Calculated properties

We ran r2SCAN on a sheet of PbO (P63mc) (2 layers) (remark: doubtful) and found that its ionization energy is 4.59 eV. We ran rVV10 on Cu2MoBr6 (R-3) and found that its c13 is 10.33 GPa, its c33 is 33.31 GPa, its c44 is 5.48 GPa, its maximum site-projected spin moment is 1.793 μ_B and its isotropic Poisson ratio (VRH) is 0.344. When a Sr-for-Y substitution in C3N6Y2 (R-3c, rhombohedral) (substituted fraction x = 1/8) is calculated with r2SCAN, the lattice parameter a is 6.500 angstrom, the c lattice constant is 29.98 angstrom, the average of the 6 shortest interatomic distances from the doping site is 2.575 angstrom and the change in average atomic volume is 2.330 %. We ran PET-OMAD-S (machine-learned potential) on neutral antisite Sb on the Sc sublattice (14-fold site) in SbSc5Sn2 (I4/mcm, tetragonal) (32-atom supercell, referenced to the pure elements) and found that its defect formation enthalpy ΔH_f is 1.70 eV. We ran PET-OMAD-S (machine-learned potential) on Ag4AlAu4 (Cm, monoclinic) and found that its V/N is 16.6 Å^3/atom. We ran r2SCAN on a neutral Ag-on-Cu antisite (site 2 of 3) in AgCu7 (Cmmm) (32-atom cell, Cu-rich) and found that its defect formation enthalpy ΔH_f is -0.04 eV. We ran HSE06+D3(BJ) on neutral antisite Te on the Ca sublattice (site 2 of 2) in Ca3S4Sb2Te2 (C2/m, monoclinic) (periodic cell with 33 atoms) and found that its calculated maximum gap around the Fermi energy is 1.348 eV and its calculated HOMO-LUMO gap is 1.348 eV. We ran EV93 on Hg2SeTe3Zn2(11-20) (P3m1, trigonal) (t_film = 4.4 Å) and found that its ionization energy is 5.13 eV.